DFT results

LDA gives In₄PAs₂Sb (P4̄m2) a G_Hill of 26.89 GPa, a Hill Young's modulus E_H of 70.15 GPa, a C11 of 100.5 GPa, a C12 of 31.57 GPa, a C13 of 47.67 GPa and a C33 of 82.57 GPa.
r2SCAN gives Cd₂SrBr₅Cl (Cm) a lowest zone-center optical phonon frequency (negative if imaginary) of 27.28 1/cm, an average high-frequency dielectric constant of 3.221 and a long-wavelength index of refraction (isotropic average) of 1.795.
r²SCAN+D3(BJ)-ATM gives CsSbCl₆ (R3̄) (+1.2% biaxial strain in the (0001) plane) a strain energy E_s of 0.720 meV atom⁻¹ and an avg. in-plane stress (+ = tension) of 0.303 GPa.
HSE06 gives Zn₃Hg₂MgTe₆ (P3m1) (-1.2% uniaxial strain along [0001]) a mean lateral strain ε_lat of 0.315 %.
vdW-DF3-opt1 predicts that Pd₇Te (Fm3̄m) has a compression modulus of 177 GPa.
r2SCAN gives Cu2Hg2In2Te3S3 (P1) a S–neighbour distance averaged over the 4 closest atoms of 2.525 angstrom.
PBEsol gives HgNa₂SiSe₄ (I4̄2m) a harmonic mean of the directional hole effective masses of 1.055 m_0, a C11 of 40.10 GPa, a C12 of 32.59 GPa, a C13 of 24.43 GPa, a C33 of 53.35 GPa and a C44 of -3.46 GPa.
SevenNet-l3i5 (machine-learned potential) predicts that Mn₂MgNAs (Cmcm) (remark: without LO-TO splitting) has a highest phonon wavenumber at q = 0 (without LO–TO splitting) of 941 1/cm.
r2SCAN predicts that MoPt2-type Pt₂W has a lattice parameter a of 2.771 angstrom, a unit cell dimension b of 3.958 angstrom, a unit cell dimension c of 8.298 angstrom, a D_calc of 20.95 g/cc, an average nearest-neighbor distance ⟨d_NN⟩ of 2.729 angstrom and a shortest bond length from Pt to its first coordination sphere of 2.708 angstrom.
HSE06 gives Pb₅S₂Se₃ (R3̄m) a lowest zone-center optical phonon frequency (negative if imaginary) of 19.40 1/cm.
PBEsol gives Ga₃BN₂P₂ (P4̄m2) a C33 of 227.0 GPa, a C44 of 118.6 GPa, a Voigt-Reuss-Hill Poisson ratio ν_VRH of 0.240, a Vickers hardness (empirical model) of 13.88 GPa, a longitudinal wave velocity of the polycrystalline aggregate of 7.460 km s⁻¹ and a transverse acoustic velocity v_T in polycrystalline form of 4.366 km s⁻¹.
BLYP gives TiSiC2 (Pmn21) a computed direct band gap of 1.334 eV.
PBEsol predicts that Mg₄S₂SeTe (Cm) has a G_Hill of 14.36 GPa, a Hill Young's modulus E_H of 39.12 GPa, a Voigt-Reuss-Hill Poisson ratio ν_VRH of 0.363, a longitudinal wave velocity of the polycrystalline aggregate of 4.748 km s⁻¹ and a transverse acoustic velocity v_T in polycrystalline form of 2.204 km s⁻¹.
HSE06 gives Au₂RbCsTe₂Se₄ (C2) (+1% uniaxial strain along [100]) a computed VBM–CBM gap of 1.7 eV.
HSE06+D3(BJ) gives Nb₂O₂IBr₃ (P1) (+2% uniaxial strain along [010]) a computed direct band gap of 1.920 eV, a strain energy E_s of 2.978 meV atom⁻¹ and an axial stress under uniaxial loading (tensile positive) of 2.075 GPa.
PBEsol gives SrLuCuSe2S (Cmc21) an electron effective mass m* of 0.63 m_0.
MS-PBEl gives Pt₄Ir (I4/m) (+1% uniaxial strain along [110]) an atomic volume of 15 Å³/atom.
r²SCAN+D3(BJ)-ATM predicts that Sn₂LiKBr₆ (R3) has an atomic volume of 33 Å³/atom.
revTPSS predicts that AlNiCo₂ (P4/mmm) has a net magnetization of 0.7 μB/atom.
HSEsol predicts that IrZn₃ (I4/mmm) has a near-Fermi-level density of states (DOS, window half-width ≈ 0.2 eV) of 0.244 states/eV per atom and an average v_F of 8.051 10⁵ m/s.
PET-OMat-S (machine-learned potential) gives Al₂GaP₂Sb (I4̄m2) a formation energy from the elements of -0.3 eV per atom.
MACE-MPA-0+D3(BJ) (machine-learned potential) gives TaBiO₄ (I4₁/a) a lowest zone-center optical phonon frequency (negative if imaginary) of 54.02 1/cm.
GW (G₀W₀@r²SCAN) gives ZnSiO3 (R3c) a computed VBM–CBM gap of 6.4 eV.
LDA gives In₃Ge (I4/mmm) a computed VBM–CBM gap of 0.0 eV.